Within HSE06, Sr2CaNpN4 [Fmm2] is found to have a calculated band gap of 2.44 eV. Within HSE06, AgHg3Cl8 [P-1, #2] is found to have a calculated band gap of 1.64 eV. Within HSE06, NiPt2Se4 [Fd-3m, #227] is found to have a calculated band gap of 0.00 eV. Li4FeZrO6 [C2, #5] was studied in HSE06, where its calculated band gap equals 1.59 eV. MnHfSb2O8 [Cmmm, #65] was studied in HSE06, where its calculated band gap equals 1.75 eV. Within HSE06, BiMnSn2Te5 [P2_1, #4] is found to have a calculated band gap of 0.11 eV. Within r2SCAN+rVV10, C16H12N2O [P1] is found to have a calculated band gap of 3.02 eV. Ni3GaGe3 [R-3, #148] was studied in r2SCAN, where its calculated band gap equals 0.00 eV. BaAg2GeSe2S2 [C2, #5] was studied in HSE06, where its calculated band gap equals 1.28 eV. PbPrO2Cl [P21/m] was studied in HSE06 (remark: 4f levels left out), where its calculated band gap equals 4.08 eV. SmBiW2O9 [Pnma, #62] was studied in HSE06 (remark: 4f levels left out), where its calculated band gap equals 4.40 eV. Cs2OsCl6 [Fm-3m, #225] was studied in HSE06, where its calculated band gap equals 1.58 eV. NaPrCu2F8 [I422] was studied in r2SCAN (remark: 4f levels left out), where its calculated band gap equals 2.39 eV. Within HSE06, DyTmH2Cl4 [P-6m2, #187] (remark: 4f levels left out) is found to have a calculated band gap of 5.40 eV. Within HSE06, C2HO2Br3 [C2/c, #15] is found to have a calculated band gap of 4.79 eV. K3Tb2YO6 [C2/m] was studied in HSE06 (remark: 4f levels left out), where its calculated band gap equals 5.52 eV.